Calculated properties

[LDA] Ta2SbO7F (Cmmm): E_form = -2.8 eV atom⁻¹